Calculated properties

At the the study of doping limits (r²SCAN+rVV10, against HSE06's band edges) level, WSi2N4 [P63/mmc] shows a p-type doping limit relative to the valence band maximum of -2.43 eV, an n-type doping limit (E_CBM − EF) of -0.19 eV and a larger of the doping-limit offsets EC − E_lim(n) and E_lim(p) − EV of -0.19 eV.
According to the study of doping limits (r²SCAN, against HSE06's band edges), KTaN2 [R-3m] has a p-type doping limit relative to the valence band maximum of 0.93 eV, an n-type doping limit (E_CBM − EF) of 0.37 eV and a larger of the doping-limit offsets EC − E_lim(n) and E_lim(p) − EV of 0.93 eV.
At the the study of doping limits (r²SCAN, against HSE06's band edges) level, titanium oxysulfate [Pnma] shows a p-type doping limit relative to the valence band maximum of 2.18 eV and an n-type doping limit (E_CBM − EF) of 0.31 eV.
At the the study of doping limits (r²SCAN, against HSE06's band edges) level, Li3Ga4SbTe6 [R3] shows a p-type doping limit relative to the valence band maximum of 0.50 eV, an n-type doping limit (E_CBM − EF) of 0.44 eV and a min(n-type doping limit below CBM, p-type doping limit above VBM) of 0.44 eV.